First-principles data

gas-phase reaction ZrH3 → ZrH2 + H by a collision-limit estimate on ωB97M(2)//PBE0-D3(BJ) (remark: not checked against measurements; a ground state's spin is unsure) => log10 of an upper bound on the high-pressure rate constant in s⁻¹ (200 °C) -17.4, log10 of an upper bound on the high-pressure rate constant in s⁻¹ (300 °C) -11.6, log10 of an upper bound on the high-pressure rate constant in s⁻¹ (400 °C) -7.5
Pt(PF₃)₄(g) + 1/3 Si₃H₈(g) → PtSi(s) + 4 PF₃(g) + 4/3 H₂(g) by rev-vdW-DF2 (remark: this method missed its lab check, putting depositions too far uphill) => electronic reaction energy 0.10 eV, reaction free energy with each gas at 1 bar (200 °C) -2.93 eV, reaction free energy with each gas at 1 bar (300 °C) -3.49 eV, reaction free energy with each gas at 1 bar (400 °C) -4.05 eV
amorphous Si₃N₄, surface groups: 4.3 NH₂/nm² + 4.3 NH/nm², reaction N-H* + HfCp(OMe)3 → N-Hf(C5H5)(OMe)2* + MeOH (HfCp(OMe)3 = (cyclopentadienyl)trimethoxohafnium) at a full inhibitor layer of acetylacetone (enol) (bound by Hacac + NH2* → C5H7O2* + NH3; 3.4 per nm²), less one molecule per cell,, 1.16 nm² periodic slab, gas held at 10 Pa by transition-state theory on ωB97M-V//r2SCAN+rVV10 (remark: not checked against measurements; its edge-sharing tetrahedra may be unusually reactive; one patch of a glass that a learned potential made; the slab has a lower form; with estimated vibrations) => Arrhenius activation energy of the reaction from the adsorbed state (250 °C) 1.64 eV, log10 of the rate constant of the reaction from the adsorbed state in s⁻¹ (250 °C) -2.7, log10 of the reverse rate constant in s⁻¹ (250 °C) 7.3, log10 of the reaction probability per collision (250 °C) -18.0
isolated system of one neutral boron atom and one neutral rhodium atom, lowest electronic state found, head-on collision, vs. center-of-mass energy by scalar-relativistic r2SCAN (remark: not checked against measurements) => distance of closest approach (at 1 eV) 1.259 Å, distance of closest approach (at 3 eV) 1.218 Å, distance of closest approach (at 10 eV) 1.120 Å, distance of closest approach (at 30 eV) 0.976 Å, distance of closest approach (at 100 eV) 0.781 Å, distance of closest approach (at 300 eV) 0.581 Å
atomic H adsorbed on Ru(10-15) precovered with 2.4 (EtCp) per nm², 1.69 nm² cell by optB88-vdW//rev-vdW-DF2 (remark: the same calculation in rev-vdW-DF2 missed its lab check on clean surfaces) => formation energy (against H2(g)) -0.46 eV
alpha-quartz SiO₂, Ge_Si–Fᵢ, charge state -1 by r2SCAN (remark: such values missed their lab check) => initial-state O 1s binding-energy shift from the perfect crystal (one atom 1.9 Å from the defect's centre, the lower in value of 2 sorts there) -1.56 eV, initial-state O 1s binding-energy shift from the perfect crystal (one atom 1.9 Å from the defect's centre, the higher in value of 2 sorts there) -1.41 eV, initial-state O 1s binding-energy shift from the perfect crystal (one atom 2.0 Å from the defect's centre) -1.22 eV, initial-state Si 2p binding-energy shift from the perfect crystal (one atom 2.7 Å from the defect's centre) -1.00 eV, initial-state O 1s binding-energy shift from the perfect crystal (one atom 2.7 Å from the defect's centre) -1.73 eV, initial-state Si 2p binding-energy shift from the perfect crystal (one atom 2.9 Å from the defect's centre) -1.11 eV
amorphous multicomponent oxide with In, Ga and Zn cations in a mole ratio of 4:2:3, O atom (bonded to 4 In; 2.46 Å from the defect) at an O vacancy holding two H (charge 0; as two H on metals; the missing O was bonded to 3 In; nearest metals In at 1.9 Å, In at 2.2 Å, In at 2.3 Å, Zn at 2.9 Å and Zn at 3.2 Å) by r2SCAN (remark: such values missed their lab check; a learned potential made the glass) => quadrupole coupling C_Q of ¹⁷O 3.25 MHz, field-gradient asymmetry η 0.62
Si-I, Au_Si–Hᵢ, charge -1, spin 1/2, about C1 symmetry, nucleus: Au with 1 H at 1.62 Å and 4 Si at 2.39 to 2.45 Å, part of the defect, 2.45 Å from the atom with the most spin by PBEsol on HSE06 geometries (remark: transition-metal guests' couplings missed their lab check; the orbital term is left out, and may be large) => isotropic ¹⁹⁷Au hyperfine coupling a -8.90 MHz, axial ¹⁹⁷Au hyperfine coupling b (A∥ = a + 2b) 15.1 MHz